DFT results

Within r²SCAN+rVV10 + harmonic transition-state theory on rescaled rev-vdW-DF2 geometries and vibrations, O in-diffusion at Ni/Si-terminated NiSi(010) (axes b < a < c, 1.7 O atoms/nm², from its most stable site on the surface to that up to 2.15 Å deep) (remark: not checked against measurements; a whole plane shifted sideways, so it may depend on the slab's size; a lower route may have been missed; rough, as the saddle is mainly a motion of other atoms) is found to have a log10 k (k in s⁻¹) at 200 °C of -26.3, a log10 k (k in s⁻¹) at 300 °C of -19.5 and a log10 k (k in s⁻¹) at 400 °C of -14.7. Within DD-r²SCAN + one-dimensional multiphonon theory with HSE06 coupling, P on Al's site in wurtzite AlN in P63mc (net spin 0 μB at charge +2 and 1 μB at charge +1) (remark: one charge is never the lowest (negative U); from an extrapolated curve; near or past the s-wave limit, so it only shows fast capture; such values missed their lab check badly, and real capture can be far faster) is found to have an electron capture cross-section σn at 300 K via direct multiphonon emission, defect charge q = +2 before capture of 1.7e-12 cm².